[r²SCAN+rVV10//rev-vdW-DF2] the reaction Al(CH3)2* + RhCl(CO)2* → Al(CH3)2Cl* + Rh(CO)2* on Rh(211) (remark: this method puts whole depositions too far uphill; the slab's lower magnetic state isn't used): reaction energy (each species adsorbed separately) = 0.13 eV
[r²SCAN-D4//ωB97X-D3(BJ)] gaseous GeMe(NMe2), name: (dimethylamido)(methyl)germanium (remark: not checked against measurements): vertical ionization energy = 8.07 eV, adiabatic ionization energy = 7.70 eV, adiabatic electron affinity = 0.21 eV, anion vertical detachment energy = 0.54 eV
[LAK on r²SCAN geometries] gallium zinc oxide (amorphous, 1 Ga per 5 Zn), Ga atom (bonded to 4 O at 1.80 to 1.87 Å) (the lower in coupling of 2 such), non-defective cell, melt-quench realization 1 (remark: such values missed their lab check; a learned potential made the glass): quadrupole coupling C_Q of ⁷¹Ga = 11.6 MHz
[ωB97M-V without VV10//ωB97X-D3(BJ)] gaseous ZnMe(iBu), name: isobutyl(methyl)zinc (remark: not checked against measurements): mean static electronic polarizability = 13.4 Å³
[RPBE on r²SCAN geometries] V2N (divanadium nitride) (P-31m, no. 162), Cu in solid solution, chemical potentials bounded by the elemental phases or spontaneous vacancy formation, competing compounds not considered (remark: the same calculation in r2SCAN missed its lab check): equilibrium activation energy of diffusion by V vacancies, from its most stable site (V-rich) = 4.85 eV, equilibrium activation energy of diffusion by V vacancies, from its most stable site (N-rich) = 3.58 eV
[HSE06 on r²SCAN geometries] amorphous In-Ga-Zn oxide (In:Ga:Zn = 3:2:1), O atom (neighbours Zn at 1.93 Å (which has 4 O), Zn at 2.00 Å (4 O), In at 2.15 Å (6 O), In at 2.37 Å (6 O); H at 2.27 Å; 2.28 Å from the defect) at interstitial H (charge 0; as H on metal; nearest metals Zn at 1.7 Å, Ga at 2.5 Å, In at 2.8 Å, Ga at 2.9 Å and In at 2.9 Å) (remark: a learned potential made the glass; this form is never the stable one in HSE06): net s spin on the atom (in its PAW sphere) = 0.008 electrons, net p spin on the atom (in its PAW sphere) = 0.215 electrons
[PBEsol] sphalerite-type Al0.83Sc0.17N with In occupying 16.7% of the cation sublattice, zero stress, one Al32Sc8In8N48 special quasirandom structure (SQS) (remark: not checked against measurements): energy relative to the wurtzite phase = 54.1 meV per formula unit
[r²SCAN+rVV10 with PBEsol's Born charges and ε∞] SrTiO3–SrZrO3 perovskite superlattice with (001) orientation, 1 and 1 cation planes in turn, stress-free, space group Pc, pseudocubic axes a ≤ b, single domain at 0 K and fixed strain (remark: this method missed its lab check; the cell is polar, so this may be a frozen ferroelectric's response; omits the quantum motion that keeps real SrTiO3 non-polar): mean static permittivity = 48.4, static permittivity normal to the layers = 50.5, static permittivity along a = 47.4, static permittivity along b = 47.4, static permittivity along c = 50.5
[r2SCAN] bulk Si (Fd-3m) containing C_Si defects at a site fraction of 1.85% (9.2×10²⁰ cm⁻³), neutral dopants in a periodic supercell, undoped r2SCAN lattice parameters, without SOC (remark: not checked against measurements; other states lie between the host-like edges): calculated gap between the doped cell's filled and empty bands (at the sampled k-points) = 0.511 eV
[r²SCAN-D4//ωB97X-D3(BJ)] gas-phase dipolar dissociation e⁻ + NiS → Ni⁺ + S⁻ + e⁻ (remark: not checked against measurements): thermochemical threshold energy at 0 K = 10.05 eV
[scalar-relativistic LDA] isolated Pd⁰–Ta⁰ atom pair, lowest state found, head-on (180° c.m. scattering), c.m. energies (remark: not checked against measurements): distance of closest approach (at 300 eV) = 0.945 Å, distance of closest approach (at 1000 eV) = 0.720 Å, distance of closest approach (at 3000 eV) = 0.531 Å
[PBE0-D3(BJ)//ωB97X-D3(BJ)] gas-phase dissociative ionization e⁻ + InMe(OAc) → InMe⁺ + OAc + 2 e⁻ (remark: not checked against measurements): thermochemical threshold energy at 0 K = 10.06 eV
[optB88-vdW on rev-vdW-DF2 geometries] clean Cu2O(111), ordered monolayer of the amine C18H39N (R-NH2 → RNH2*, R = octadecyl), packing density 3.23 molecules/nm², 1 per supercell (remark: not checked against measurements; a non-stoichiometric surface may be more stable; includes a rearrangement of the surface): reaction energy per molecule (from the uncoated surface and the gas, negative if favourable) = -3.65 eV
[ωB97M-V//ωB97X-D3(BJ)] dissociative electron capture by gaseous SeO2(OH) to form the SeO2⁻ anion and neutral OH (remark: not checked against measurements): thermochemical threshold energy at 0 K = -0.90 eV
[B3LYP-D4/C-PCM] first transition state in the aqueous cleavage of the Si-H bond of SiH(SiH3)2-H (a cluster model of silicon) by HF2⁻, no further explicit waters, etchant at 1 mol/L, associative path; at this point: Si-F forms: Si-H distance (bond to the leaving group) = 1.497 Å, magnitude of the imaginary frequency = 92 cm-1, Si-F distance (forming bond) = 1.817 Å, angle between the forming bond and the bond to the leaving group = 89 degrees
[TASK] N_O defect near the interface between amorphous Al2O3 and the amorphous InGaZnO4 beneath it, 0.2 Å from interface 1 on the amorphous InGaZnO4 side (remark: one site in one model; a metastable level in HSE06; includes a wider rearrangement of the stack; the same calculation in HSE06 missed its lab check): transition level above valence band of amorphous InGaZnO4 (+3/+2) = 1.15 eV, transition level above valence band of amorphous InGaZnO4 (+2/+1) = 1.31 eV
[B3LYP-D4/C-PCM] first transition state for Si–Ge bond cleavage in SiF3-GeH3 (SiGe cluster model) by HF in water, 3 further explicit waters, etchant at 1 mol/L, associative path; at this point: Si-F forms and 2 H transfers: Si-Ge distance (bond to the leaving group) = 2.374 Å, magnitude of the imaginary frequency = 101 cm-1, Si-F distance (forming bond) = 2.454 Å, angle between the forming bond and the bond to the leaving group = 78 degrees
[HSE06] rhombohedral BTO, carbon dopant on a titanium site, using elemental reference phases for the atomic chemical potentials (remark: a hybrid suits this metal reservoir poorly; not checked against measurements): formation energy with Fermi level in mid gap = 6.60 eV, most stable charge with Fermi level in mid gap = 0.00 e, formation energy with Fermi level at valence band top (charge +4) = 2.91 eV, formation energy with Fermi level at valence band top (charge +3) = 3.75 eV, formation energy with Fermi level at valence band top (charge 0) = 6.60 eV
[r²SCAN+rVV10] AlMe3 adsorbed on bare Cu(110), coverage 0.93 per nm², intact: net Bader charge on the adsorbate = 0.23 e, work function change on adsorption = -0.52 eV
[scalar-relativistic r²SCAN] an isolated pair of neutral S and Kr atoms, lowest electronic state found, the interaction energy over the bare nuclei's repulsion (remark: not checked against measurements): screening function (0.5 Å apart) = 0.0697, screening function (0.6 Å apart) = 0.0468, screening function (0.7 Å apart) = 0.0334, screening function (0.8 Å apart) = 0.0250, screening function (0.9 Å apart) = 0.0189, screening function (1 Å apart) = 0.0141
[PBEsol + Boltzmann transport with a constant mean free path] Rh2 Si1 (Pnma, no. 62), after r2SCAN structural relaxation, unit cell with b < a < c (remark: the same calculation in r2SCAN missed its lab check): apparent carrier density from the size of the mean Hall coefficient at 295 K = 3.52 ×10²² cm⁻³, Hall mobility at 295 K per nm of mean free path = 1.30 cm²/(V s)
[r²SCAN+rVV10//rev-vdW-DF2] ZnCl2(s), framework structure, space group P21/c, 12 formula units per primitive cell (remark: the same calculation in rev-vdW-DF2 missed its lab check on differences between like compounds; melting and decomposition are ignored): log10 of the vapor pressure in Pa (25 °C) = -13.1, log10 of the vapor pressure in Pa (250 °C) = -1.7, log10 of the vapor pressure in Pa (300 °C) = -0.4, log10 of the vapor pressure in Pa (350 °C) = 0.7, sublimation temperature at a vapor pressure of 1 Torr = 704 K
[r²SCAN+rVV10] Ru(0001), with a quarter layer of O in hcp hollows (2×2), N atom (in C6H18N3Si; bonded to 2 C and Si; one of 3 alike) of reacted SiH(NMe2)3 (split into C6H18N3Si (on O) and H (on Ru)), coverage 0.99 per nm² (remark: other products may be lower): shortest bond length N-C = 1.44 Å, longest bond length N-C = 1.45 Å, bond length N-Si = 1.71 Å, height above the adsorbate-free surface's top heavy atom = 2.4 Å
[HSE06 (partly with r²SCAN force constants) + T-matrix and Boltzmann transport] zinc-blende aluminum arsenide (F-43m, no. 216), titanium dopant on an aluminum site, q = +1, defect density 1×10²⁰ cm⁻³, without phonon-carrier scattering (remark: the same calculation in r2SCAN missed its lab check on dopants that give free carriers): mean phonon-defect scattering rate from the mass change alone (0.5 THz) = 0.0012 ns⁻¹, mean phonon-defect scattering rate from the mass change alone (1 THz) = 0.023 ns⁻¹, mean phonon-defect scattering rate from the mass change alone (1.5 THz) = 0.16 ns⁻¹, mean phonon-defect scattering rate from the mass change alone (2 THz) = 0.84 ns⁻¹, mean phonon-defect scattering rate from the mass change alone (3 THz) = 7.1 ns⁻¹, mean phonon-defect scattering rate from the mass change alone (4 THz) = 4.6 ns⁻¹